Ta3Nb5C8 [P3m1, no. 156] was studied in PET-OMat-S (machine-learned potential), where its shear modulus (Hill average) equals 95.77 GPa, its Young's modulus (Hill average) equals 256.9 GPa, its elastic constant C11 equals 432.9 GPa, its elastic constant C12 equals 177.9 GPa, its elastic constant C13 equals 157.9 GPa and its elastic constant C33 equals 595.5 GPa. Si2TiO6 [I4/mmm, no. 139] was studied in r²SCAN, where its theoretical band gap equals 0.58 eV. ZnCoGaO4 [Imma] was studied in PBE+U, where its net moment equals 0.00 μB/atom. TiPt3S4Se4 [P2/m] was studied in rVV10, where its mean distance from the Ti site to its 6 nearest neighbours equals 2.593 Å.